4H-SiC, defect pair of a Si-on-C antisite and a Ti substitutional on Si (Si$_{C}$–Ti$_{Si}$), 4H polytype, charge +3, spin 1/2, on the quasi-cubic site of C and the quasi-cubic site of Si, about Cs symmetry, nucleus: Ti with 2 Si at 2.25 to 2.29 Å and 4 C at 2.33 to 2.63 Å, part of the defect and with the most spin; HSE06 (remark: not checked against measurements; the ground state is unsure); quadrupole coupling eQVzz/h of ⁴⁷Ti: -71.8 MHz; field-gradient asymmetry η: 0.10
reaction RuCl4* + H* → RuCl3* + HCl* on Ru/Si-terminated CsCl-type RuSi(110) precovered with 12.3 H per nm², slab cell with a surface area of 0.97 nm²; harmonic transition-state theory on r2SCAN+rVV10//rev-vdW-DF2 (remark: the same calculation in rev-vdW-DF2 missed its lab check on clean surfaces' barriers; the surface itself rearranges; the layer rearranges into a higher form than its reference, and a lower one may exist; may be too fast, as any rise to the separated fragments isn't counted); log10 of the forward rate constant in s⁻¹ (200 °C, per site at unit coverages): 7.6; log10 of the forward rate constant in s⁻¹ (300 °C, per site at unit coverages): 8.7; log10 of the forward rate constant in s⁻¹ (400 °C, per site at unit coverages): 9.5
polar orthorhombic (Pca21) Hf0.5Zr0.5O2 with Sr on 6.25% of the cation sites and Nb on 12.5% of the cation sites, stress-free, one quasi-random Hf13Zr13Nb4Sr2O64 cell, uniform polarization reversal through the tetragonal structure; PBEsol (remark: not checked against measurements; probably an upper bound); switching barrier: 38.8 meV per formula unit
[Fe(CN)$_2$(H$_2$O)$_4$]⁺ in aqueous solution, octahedral, doublet, ligand bound by 2 C; ligand, in any protonation state: cyanide; ωB97M-V/SMD//B3LYP-D4 with no outer waters; HOMO energy: -11.189 eV; LUMO energy (may be a diffuse state): -1.128 eV; continuum solvation energy: -441.6 kJ/mol; dipole moment (about the center of mass): 17.43 D
single Zn adatom on clean Ge(100)-p(2×2) with buckled dimers; transition-state theory on PBEsol with r2SCAN+rVV10's prefactor (remark: the same calculation in r2SCAN+rVV10 missed its lab check on barriers); rate per path of hopping in the second easiest direction (25 °C): 460 s⁻¹; rate per path of hopping in the second easiest direction (100 °C): 62000 s⁻¹; rate per path of hopping in the second easiest direction (250 °C): 1.7e+07 s⁻¹; rate per path of hopping in the second easiest direction (400 °C): 3.7e+08 s⁻¹
gas-phase dissociation BCl2(StBu) → BCl2 + StBu; CCSD(T)//ωB97X-D3(BJ) (remark: not checked against measurements); bond dissociation energy at 0 K: 4.41 eV
homogeneous gas-phase protolytic reaction between SiCl$_2$(NH$_2$)$_2$ and NH$_3$ producing SiCl(NH$_2$)$_3$ and HCl; ωB97X-D3(BJ); activation entropy at 298 K and 1 bar (from separated reactants, singlet path): -154.1 J/(mol K); zero-point contribution to the activation enthalpy (from separated reactants, singlet path): -2.9 kJ/mol
amorphous In-Zn-O with In:Zn = 1:5, O atom (bonded to 2 In and 2 Zn at 1.98 to 2.18 Å), quenched sample no. 3, free of defects; LAK on r2SCAN geometries (remark: such values missed their lab check; a learned potential made the glass); quadrupole coupling C_Q of ¹⁷O: -1.09 MHz